First-principles data

When the band of the O-H stretch of OH bonded to Hf (the highest in wavenumber of 3 such; one mode per cell) at the reacting site before the step Hf-O-H* + TiCl4 → Hf-O-TiCl3* + HCl (earlier: HfCl4 binds at O-H and loses Cl as HCl, then H2O replaces the grafted group's Cl with OH, releasing HCl (three times)) on hydroxylated (101) face of α-cristobalite SiO2 with 4.9 OH nm⁻² present as single silanols (cell area 1.6 nm²) is calculated with PBEsol (remark: such values missed their lab check in r2SCAN+rVV10), the vibrational frequency in the harmonic approximation is 3828 1/cm. We ran r²SCAN+rVV10 on the band of the Si-N stretch of NH2 bonded to Si (3 modes per cell) at the reacting site before the step N-H* + RuCp2 → N-Ru(C5H5)* + CpH on β-Si3N4(0001) with 6.0 NH2/nm² and 6.0 NH/nm² (cell area 1.5 nm²) (remark: such values missed their lab check in r2SCAN+rVV10) and found that its intensity-weighted mean harmonic frequency is 836 1/cm and its ω_harm (D in place of H) is 794 1/cm. When the band of the rock of CH2 bonded to C and Ru (mixed with the rock of CH3 bonded to C; the lower in wavenumber of 2 such; one mode per cell) at the reacting site after the step Ru(dmbd)(CO)3 → Ru(dmbd)(CO)2* + CO* (dmbd = 2,3-dimethylbutadiene) on Mo(110) (clean) (cell area 1.1 nm²) is calculated with rev-vdW-DF2 (remark: such values missed their lab check in r2SCAN+rVV10; the product may have lower forms), the vibrational frequency in the harmonic approximation is 968 1/cm. We ran RPBE at r²SCAN's lattice on a complex of N incorporated on the O sublattice and Y incorporated on the Hf sublattice (N_O–Y_Hf) in ferroelectric orthorhombic HfO2 (charge +2, at a 3-fold site of O, C1 symmetry, local vibrational mode: the only one) (remark: its lab check passed, but had no case like this) and found that its vibrational frequency in the harmonic approximation is 914 1/cm. We ran PBEsol on the band of the twist of GeH2 bonded to two Ge (one mode per cell) at the reacting site after the step Ge2H6(g) → Ge2H5* + H* (at the two atoms of one dimer (bare Si and bare Ge)) on clean Si(001)-(2×1) surface (cell area 2.4 nm²) (remark: the product may have lower forms) and found that its vibrational frequency in the harmonic approximation is 584 1/cm. We ran HSE06 at r²SCAN's lattice on a complex of Si incorporated on the Ge sublattice and Y incorporated on the Ge sublattice (Si_Ge–Y_Ge) in alpha-quartz GeO2 [#152] (charge -1, C1 symmetry, local vibrational mode: the 3rd highest of 7, in a phonon gap) (remark: its lab check passed, but had no case like this; the structure may be metastable in r2SCAN) and found that its vibrational frequency in the harmonic approximation is 668 1/cm. When Mg on Si's site next to Ti on Si's site in 4H-SiC [P63mc] (4H polytype, charge -1, C1 symmetry, local vibrational mode: the 3rd highest of 4, mostly of atoms other than the defect's Mg, in a phonon gap) is calculated with RPBE at r²SCAN's lattice (remark: its lab check passed, but had no case like this), the vibrational frequency in the harmonic approximation is 666 1/cm. We ran PBEsol on the band of the symmetric C-H stretch of CH2 bonded to C and Zn (one mode per cell) at the reacting site after the step ZnEt2 → ZnEt* + Et* on Ir(111) (clean) (cell area 1.0 nm²) (remark: such values missed their lab check in r2SCAN+rVV10; the product may have lower forms) and found that its vibrational frequency in the harmonic approximation is 2953 1/cm.